Task: estimate the r2SCAN result for Pt2AlSi (P4mm).
Answer: average Bader charge of Pt -1.60 e, average Bader charge of Al 2.16 e and average Bader charge of Si 1.04 e

Q: What does r2SCAN give for Hf4Al2CN (P-3m1)?
A: The average Bader charge of Hf is 1.50 e, the average Bader charge of Al is -0.89 e, the average Bader charge of C is -2.22 e and the average Bader charge of N is -1.99 e.

Task: estimate the r2SCAN+U+rVV10 result for Cl6Cs2NaV (Fm-3m, cubic).
Answer: average Bader charge of Cs 0.87 e, average Bader charge of Na 0.89 e, average Bader charge of V 1.80 e and average Bader charge of Cl -0.74 e

Task: estimate the r2SCAN result for ScNb2Si2 (P4/mbm).
Answer: average Bader charge of Sc 1.43 e, average Bader charge of Nb 0.57 e and average Bader charge of Si -1.28 e

Task: estimate the r2SCAN result for AgGa8Zn2 (C2/m, monoclinic).
Answer: average Bader charge of Ag -0.41 e, average Bader charge of Zn 0.14 e and average Bader charge of Ga 0.02 e

Task: estimate the r2SCAN result for SrMg3(P2O7)2 (P21/c).
Answer: average Bader charge of Sr 1.72 e, average Bader charge of Mg 1.78 e, average Bader charge of P 3.88 e and average Bader charge of O -1.61 e

Q: What does r2SCAN give for AuBIr3La (P6/mmm, hexagonal)?
A: The average Bader charge of La is 1.70 e, the average Bader charge of Ir is -0.47 e, the average Bader charge of Au is -0.47 e and the average Bader charge of B is 0.18 e.

Q: What does r2SCAN give for ScPdGa (Pnma)?
A: The average Bader charge of Sc is 1.60 e, the average Bader charge of Pd is -1.38 e and the average Bader charge of Ga is -0.22 e.

Task: estimate the r2SCAN result for Cu6FePd12 (R-3, rhombohedral).
Answer: average Bader charge of Fe 0.87 e, average Bader charge of Pd -0.20 e and average Bader charge of Cu 0.25 e

Q: What does r2SCAN give for Hf2O12P2W (Pbcn, orthorhombic)?
A: The average Bader charge of Hf is 2.85 e, the average Bader charge of W is 3.03 e, the average Bader charge of P is 3.93 e and the average Bader charge of O is -1.38 e.

Q: What does r2SCAN+U give for CaCl6Cs2Pu (Fm-3m, cubic)?
A: The average Bader charge of Cs is 0.89 e, the average Bader charge of Ca is 1.59 e, the average Bader charge of Pu is 1.58 e and the average Bader charge of Cl is -0.83 e.

Task: estimate the r2SCAN+rVV10 result for C14H13CuN3OS (P-1, triclinic).
Answer: average Bader charge of N -1.28 e, average Bader charge of H 0.10 e, average Bader charge of Cu 1.14 e, average Bader charge of C 0.17 e, average Bader charge of O -1.20 e and average Bader charge of S 0.21 e

Task: estimate the r2SCAN result for orthorhombic perovskite NaO3Ta (Pnma, orthorhombic).
Answer: average Bader charge of Na 0.89 e, average Bader charge of Ta 3.05 e and average Bader charge of O -1.32 e

Task: estimate the r2SCAN result for PdAu2Zn7 (P3m1).
Answer: average Bader charge of Pd -0.72 e, average Bader charge of Au -0.86 e and average Bader charge of Zn 0.35 e

Task: estimate the r2SCAN+rVV10 result for Ag2AuCl6Pb (P-1, triclinic).
Answer: average Bader charge of Ag 0.60 e, average Bader charge of Pb 1.33 e, average Bader charge of Au 0.72 e and average Bader charge of Cl -0.54 e

Task: estimate the r2SCAN+U+rVV10 result for Cl8MnSnSr2 (P2/m, monoclinic).
Answer: average Bader charge of Sr 1.63 e, average Bader charge of Mn 1.48 e, average Bader charge of Sn 1.38 e and average Bader charge of Cl -0.76 e

Task: estimate the r2SCAN+rVV10 result for C8H7BF4O2Si (P-1, triclinic).
Answer: average Bader charge of H 0.13 e, average Bader charge of Si 3.02 e, average Bader charge of B 2.31 e, average Bader charge of C -0.06 e, average Bader charge of O -1.54 e and average Bader charge of F -0.67 e

Q: What does r2SCAN give for CuPt4Se8 (F-43m, cubic)?
A: The average Bader charge of Cu is 0.43 e, the average Bader charge of Pt is 0.19 e and the average Bader charge of Se is -0.15 e.

Task: estimate the r2SCAN result for Ag2F8IrPd (P-1, triclinic).
Answer: average Bader charge of Ag 0.88 e, average Bader charge of Pd 1.14 e, average Bader charge of Ir 2.13 e and average Bader charge of F -0.63 e

Task: estimate the r2SCAN result for CaAl6 (P4/nbm).
Answer: average Bader charge of Ca 1.31 e and average Bader charge of Al -0.22 e

Task: estimate the r2SCAN result for LiO6OsYb2 (P21/c, monoclinic).
Answer: average Bader charge of Li 0.90 e, average Bader charge of Yb 2.11 e, average Bader charge of Os 2.32 e and average Bader charge of O -1.24 e

Task: estimate the r2SCAN result for CsKAuH3 (P63/mmc).
Answer: average Bader charge of Cs 0.77 e, average Bader charge of K 0.80 e, average Bader charge of Au -0.32 e and average Bader charge of H -0.42 e

Task: estimate the r2SCAN result for CrCo2ZnC (P4/mmm).
Answer: average Bader charge of Cr 0.93 e, average Bader charge of Co 0.23 e, average Bader charge of Zn 0.01 e and average Bader charge of C -1.41 e

Q: What does r2SCAN give for Cu5Ga2Pt (Pbam, orthorhombic)?
A: The average Bader charge of Pt is -0.95 e, the average Bader charge of Cu is 0.02 e and the average Bader charge of Ga is 0.43 e.

Task: estimate the r2SCAN result for CaMg11Pd (C2/m, monoclinic).
Answer: average Bader charge of Ca 1.33 e and average Bader charge of Pd -5.94 e

Q: What does r2SCAN give for Cs3O14Ta5 (P31m, trigonal)?
A: The average Bader charge of Cs is 0.90 e, the average Bader charge of Ta is 2.87 e and the average Bader charge of O is -1.22 e.

Q: What does r2SCAN give for AgCeF6Rb (P312, trigonal)?
A: The average Bader charge of Rb is 0.94 e, the average Bader charge of Ag is 0.81 e, the average Bader charge of Ce is 2.61 e and the average Bader charge of F is -0.73 e.

Task: estimate the r2SCAN result for RuSc3Zn8 (P3m1, trigonal).
Answer: average Bader charge of Sc 1.49 e, average Bader charge of Ru -0.83 e and average Bader charge of Zn -0.46 e

Q: What does r2SCAN give for ordered ZnSe0.8S0.2 (R3m, rhombohedral)?
A: The average Bader charge of Zn is 0.86 e, the average Bader charge of Se is -0.83 e and the average Bader charge of S is -0.96 e.

Task: estimate the r2SCAN result for MnPtZn2 (Pmmn, orthorhombic).
Answer: average Bader charge of Mn 0.80 e, average Bader charge of Pt -1.31 e and average Bader charge of Zn 0.25 e

Task: estimate the r2SCAN result for CoNiIr (C2/m).
Answer: average Bader charge of Co 0.37 e, average Bader charge of Ni 0.18 e and average Bader charge of Ir -0.55 e

Task: estimate the r2SCAN result for Al3Ge2La3Pd (P-62m, hexagonal).
Answer: average Bader charge of La 1.36 e, average Bader charge of Pd -2.11 e, average Bader charge of Al 0.44 e and average Bader charge of Ge -1.65 e